We ran r2SCAN on Tm₃Al₅O₁₂ garnet and found that its shear modulus G is 118 GPa and its modulus of elasticity in tension is 295 GPa.
When monoclinic Hf₄NiGe₄ in C2/m is calculated with r2SCAN, the shear modulus G is 85 GPa and the modulus of elasticity in tension is 215 GPa.
When orthorhombic Y₂Al₃Si₄ in Cmce is calculated with r2SCAN, the shear modulus G is 51 GPa and the modulus of elasticity in tension is 129 GPa.
When NaCl-type ThP is calculated with PBEsol, the shear modulus G is 57 GPa and the modulus of elasticity in tension is 147 GPa.
We ran r2SCAN on triclinic Pb₁₆AuZr₁₅O₄₈ in P1 and found that its shear modulus G is 53 GPa and its modulus of elasticity in tension is 133 GPa.
We ran r2SCAN on Hf2InN in P63/mmc and found that its shear modulus G is 97 GPa and its modulus of elasticity in tension is 241 GPa.
We ran r2SCAN on PbCu2O2 in C2/c and found that its shear modulus G is 20 GPa and its modulus of elasticity in tension is 53 GPa.
We ran r2SCAN on cubic Ba₂InTaO₆ in Fm3̄m and found that its shear modulus G is 89 GPa and its modulus of elasticity in tension is 226 GPa.
When orthorhombic K₂PdSe₂ in Immm is calculated with r2SCAN, the shear modulus G is 16 GPa and the modulus of elasticity in tension is 42 GPa.
We ran r2SCAN on W2OsB2 in Pnnm and found that its shear modulus G is 170 GPa and its modulus of elasticity in tension is 442 GPa.
When rhombohedral PdSn₃O₈ in R3̄m is calculated with r²SCAN+U+rVV10, the shear modulus G is 60 GPa and the modulus of elasticity in tension is 148 GPa.
We ran r2SCAN on CsCl-type YAg and found that its shear modulus G is 31 GPa and its modulus of elasticity in tension is 80 GPa.